Calculated properties

[PBEsol] D019 Ti3In [P63/mmc], Na-for-Ti substitution, 5.56% Na: near-Fermi-level density of states (DOS, window half-width ≈ 0.4 eV) = 1.270 states/eV per atom
[LDA] Zr-Ru-Co-Ga compound ZrRuCoGa [F-43m], neutral Zr-on-Ga antisite defect, 32-atom cell: near-Fermi-level density of states (DOS, window half-width ≈ 0.4 eV) = 0.416 states/eV per atom
[r²SCAN+SOC] Ta-Ir compound TaIr [Pmma]: near-Fermi-level density of states (DOS, window half-width ≈ 0.4 eV) = 0.752 states/eV per atom
[r2SCAN] Nb-W-Pt compound Nb14WPt [Cmmm], neutral C at an interstitial site, 32-atom cell: near-Fermi-level density of states (DOS, window half-width ≈ 0.4 eV) = 0.875 states/eV per atom
[LDA] Pd2SnTe3Se3 [Cm], neutral H at an interstitial site, 27-atom cell: near-Fermi-level density of states (DOS, window half-width ≈ 0.4 eV) = 0.444 states/eV per atom
[HSE06] strontium palladium silicide (SrPd4Si2) [P42/mnm]: near-Fermi-level density of states (DOS, window half-width ≈ 0.4 eV) = 0.383 states/eV per atom
[r²SCAN+SOC] YPd7 [Fm-3m] (remark: doubtful): near-Fermi-level density of states (DOS, window half-width ≈ 0.4 eV) = 1.017 states/eV per atom
[PBEsol] Ir-Rh-Pt compound Ir2Rh3Pt2 [P-1]: near-Fermi-level density of states (DOS, window half-width ≈ 0.4 eV) = 1.321 states/eV per atom
[r²SCAN+SOC] lanthanum gallium telluride (La2GaTe) [Cmcm], Cd-for-Ga substitution, 1 in 8: near-Fermi-level density of states (DOS, window half-width ≈ 0.4 eV) = 0.739 states/eV per atom
[r²SCAN+SOC] ordered Zr0.875Ti0.125N [P4/mmm]: near-Fermi-level density of states (DOS, window half-width ≈ 0.4 eV) = 0.337 states/eV per atom
[HISS] Zr-Ta-Ir compound Zr2Ta3Ir [P63/mmc], neutral Zr vacancy, 36-atom cell (remark: doubtful: the average over energy may be far from the value at the Fermi level itself, and can even change the other way): near-Fermi-level density of states (DOS, window half-width ≈ 0.4 eV) = 0.541 states/eV per atom
[LDA] manganese iron germanide (Mn5FeGe3) [P63/mcm]: near-Fermi-level density of states (DOS, window half-width ≈ 0.4 eV) = 0.827 states/eV per atom, near-E_F spin polarization = -26.97 %, maximum spin magnetic moment on a single atom = 3.024 μ_B
[r2SCAN] rhodium indium selenide (Rh4InSe8) [F-43m]: near-Fermi-level density of states (DOS, window half-width ≈ 0.4 eV) = 0.554 states/eV per atom
[BEEF-vdW] tantalum chromium aluminum carbide (Ta3CrAl2C2) [P3m1], neutral Ta vacancy (site 2 of 3), 32-atom cell: near-Fermi-level density of states (DOS, window half-width ≈ 0.4 eV) = 0.476 states/eV per atom
[HSE06] Mo2CuAl9 [P312], neutral C interstitial, 36-atom cell: near-Fermi-level density of states (DOS, window half-width ≈ 0.4 eV) = 0.230 states/eV per atom
[PBEsol] Co-Pt-Pd-Ni compound CoPtPdNi5 [P4/mmm]: near-Fermi-level density of states (DOS, window half-width ≈ 0.4 eV) = 1.388 states/eV per atom, near-E_F spin polarization = -57.71 %, maximum spin magnetic moment on a single atom = 1.847 μ_B
[rVV10] VMo2TaS8 [Imm2], neutral Ta-on-Mo antisite, 24-atom cell (remark: doubtful: the cell isn't fully relaxed): near-Fermi-level density of states (DOS, window half-width ≈ 0.4 eV) = 0.390 states/eV per atom, near-E_F spin polarization = -12.92 %, total spin moment per cell = 3.373 μ_B, maximum spin magnetic moment on a single atom = 1.027 μ_B
[PBEsol] Sn2Ge13Si [Cm], neutral Ge vacancy (site 11 of 13), 32-atom cell (remark: doubtful: it relaxed to a cell whose proportions differ from the given one's by over 8%): near-Fermi-level density of states (DOS, window half-width ≈ 0.4 eV) = 0.206 states/eV per atom
[PBEsol] Ag-Cu-Al compound AgCu3Al2 [P3m1], neutral Ag vacancy, 54-atom cell: near-Fermi-level density of states (DOS, window half-width ≈ 0.4 eV) = 0.306 states/eV per atom
[LDA] ScCu2Al3 [P6/mmm]: near-Fermi-level density of states (DOS, window half-width ≈ 0.4 eV) = 0.316 states/eV per atom
[PBEsol] Ba2C2Br [C2/c] (remark: doubtful: the average over energy may be far from the value at the Fermi level itself, and can even change the other way): near-Fermi-level density of states (DOS, window half-width ≈ 0.4 eV) = 0.360 states/eV per atom
[r²SCAN+SOC] La4GePTe2 [P2/m], neutral Te-on-Ge antisite defect, 32-atom cell: near-Fermi-level density of states (DOS, window half-width ≈ 0.4 eV) = 0.383 states/eV per atom
[PBEsol] Ca-Rh-In compound Ca2RhIn3 [P63/mmc], neutral Ca vacancy, 36-atom cell: near-Fermi-level density of states (DOS, window half-width ≈ 0.4 eV) = 0.542 states/eV per atom
[HSE12s] Hf-Ru-Rh compound Hf2RuRh [Fm-3m], neutral H at an interstitial site, 32-atom cell: near-Fermi-level density of states (DOS, window half-width ≈ 0.4 eV) = 0.585 states/eV per atom
[LDA] Cr3Si-type Nb3Pt (remark: doubtful: the average over energy may be far from the value at the Fermi level itself, and can even change the other way): near-Fermi-level density of states (DOS, window half-width ≈ 0.4 eV) = 1.116 states/eV per atom
[r²SCAN+D3(BJ)] NiAs-type AlP, Ge-for-P substitution, 1 in 24: near-Fermi-level density of states (DOS, window half-width ≈ 0.4 eV) = 0.173 states/eV per atom
[r2SCAN] neodymium rhodium silicide (NdRhSi3) [I4mm], Ge-for-Si substitution (4-fold site), 16.7% Ge: near-Fermi-level density of states (DOS, window half-width ≈ 0.4 eV) = 0.592 states/eV per atom, near-E_F spin polarization = 49.08 %, total spin moment per cell = 6.334 μ_B, maximum spin magnetic moment on a single atom = 2.808 μ_B
[PBEsol] strontium hafnium arsenide (SrHf3As4) [P63/mmc], neutral As vacancy (next to 6 Hf), 48-atom cell: near-Fermi-level density of states (DOS, window half-width ≈ 0.4 eV) = 0.332 states/eV per atom
[r2SCAN] yttrium ruthenium palladium silicide (YRuPdSi2) [I-4m2], Zn-for-Si substitution, 1 in 10: near-Fermi-level density of states (DOS, window half-width ≈ 0.4 eV) = 0.411 states/eV per atom
[r2SCAN] Fe5Co3B8 [Pmm2], C substituting for B (site 6 of 8), 6.25% C (remark: doubtful): near-Fermi-level density of states (DOS, window half-width ≈ 0.4 eV) = 0.557 states/eV per atom, near-E_F spin polarization = -20.76 %, total spin moment per cell = 10.65 μ_B, maximum spin magnetic moment on a single atom = 1.744 μ_B
[vdW-DF-cx] Nb2W2S7Se [P1], neutral Se-on-S antisite defect (site 5 of 7), 24-atom cell: near-Fermi-level density of states (DOS, window half-width ≈ 0.4 eV) = 0.492 states/eV per atom
[MS-PBEl] Au-Cu compound Au5Cu3 [Cmmm], neutral Au vacancy (site 2 of 3), 32-atom cell: near-Fermi-level density of states (DOS, window half-width ≈ 0.4 eV) = 0.301 states/eV per atom